Simulation summary

[PBEsol] monoclinic MgZn3S3Se (Pm) (remark: doubtful): directionally averaged hole effective mass (harmonic mean) = 0.384 mₑ
[LDA] monoclinic TiSn4S10 (C2/m), nanosheet, thickness 1 layer: computed VBM–CBM gap = 0.5 eV
[PBEsol] InGaN2 (P3m1), neutral In-on-Ga antisite, 36-atom cell, from the pure elements: formation energy = 0.9 eV
[PBEsol] rhombohedral TaVC2 (R-3m), Mo_{Ta} center, 1/7 substitution: substitution energy = 1.3 eV